DFT results

Compound  System  Theory  Remark  Smallest unit cell dimension [Å]  Intermediate lattice parameter [Å]  Largest lattice constant [Å]  Volume per f.u. [Å³]  Maximum displacement from an ideal lattice site [Å]
anatase TiO2 with 3 B for Ti and 1 interstitial B in 12 formula units  lowest arrangement found, stress-free, space group P1  r2SCAN+rVV10  not checked against measurements  3.747  3.790  9.744  34.58  1.29
anatase TiO₂ co-doped with 1 Pb and 2 Ta on Ti sites per 16 formula units  most stable arrangement identified, P1 cell fully relaxed at 0 GPa  r2SCAN+rVV10  not checked against measurements  3.791  3.800  10.131  36.49  0.79